Crystal  Space group  System  Method  Remark  Formation energy E_f [eV]
Ba3 Cl2 O5 W1  P21/m, no. 11  neutral W vacancy, 44-atom cell, chemical potentials of the pure elements  HSE06  -  13.7
N1 Zn1 Zr3  Cmcm, no. 63  neutral Zr vacancy (14-fold site), 30-atom cell, chemical potentials of the pure elements  PBEsol  -  3.7
Al4 As1 Ga4 P7  P1, no. 1  neutral Al-on-Ga antisite defect (site 2 of 4), 32-atom cell, chemical potentials of the pure elements  PBEsol  -  -0.4
Ge1 Te2 Y3  Immm, no. 71  neutral Y vacancy (site 2 of 2), 30-atom cell, chemical potentials of the pure elements  SOGGA  doubtful: it includes the strain energy of another functional's geometry  3.1
Zr6BI12  R-3  neutral Zr-on-I antisite (3-fold site), 38-atom cell, from the pure elements  PBEsol  -  4.8
Pb6 S5 Te1  C2/m, no. 12  neutral S vacancy (site 2 of 3), 36-atom cell, chemical potentials of the pure elements  r²SCAN  -  2.5
K2YSbS4  P2/m  neutral Sb-on-S antisite (next to 2 Sb and 1 Y), 32-atom cell, from the pure elements  HSE06  doubtful: it includes the strain energy of another functional's geometry  3.0
Au2 La1 Zn2  I4/mmm, no. 139  neutral La vacancy, 25-atom cell, chemical potentials of the pure elements  PBEsol  -  3.7